Calculated properties

Si2H6 adsorbed on Mo(110) with an Cl precoverage of 8.9 nm⁻², supercell area of 1.12 nm² | rev-vdW-DF2 (remark: a rough estimate, and no saddle) | energy barrier for the molecule to penetrate the adlayer, relative to the gas phase 0.44 eV
low quartz (silica), P_Si–O_i complex, charge +1, C1 symmetry, atom: the defect's P, with 4 O as neighbours | r2SCAN meta-GGA | Einstein frequency along the stiffest axis (all other atoms fixed) 801 cm^-1 | single-atom vibrational frequency along the axis of intermediate stiffness with all other atoms frozen 788 cm^-1 | single-atom vibrational frequency in the softest direction with all other atoms frozen 691 cm^-1
HF/α-MoO3(010) adsorption system (1.5 molecules nm⁻², initially clean surface), 1.29 nm² supercell | rev-vdW-DF2//r²SCAN+rVV10 (remark: the slab may be too thin) | ΔE_vac vs. the unmodified surface (referenced to the potential deep in the slab) 0.00 eV
InGaZnO4 with an amorphous structure, O atom (bonded to 2 In, 1 Ga and 1 Zn; 3.58 Å from the defect) at an O vacancy (charge 0; the missing O was bonded to 1 In, 1 Ga and 1 Zn; nearest metals In at 1.8 Å, Zn at 1.9 Å, Ga at 2.3 Å, In at 2.9 Å and In at 3.5 Å) | LAK on r²SCAN geometries (remark: such values missed their lab check; a learned potential made the glass) | ¹⁷O NMR quadrupolar coupling parameter C_Q -2.18 MHz